| Crystal | System | Method | Remark | Segregation energy relative to a substitutional site in bulk Cu (negative = favorable segregation) [eV] |
|---|---|---|---|---|
| Mn-doped Σ9 (221)[1-10] symmetric tilt grain boundary of fcc Cu | segregation site: most compressed Cu, boundary area per solute atom = 0.77 nm² | r2SCAN | this method missed its lab check | 0.05 |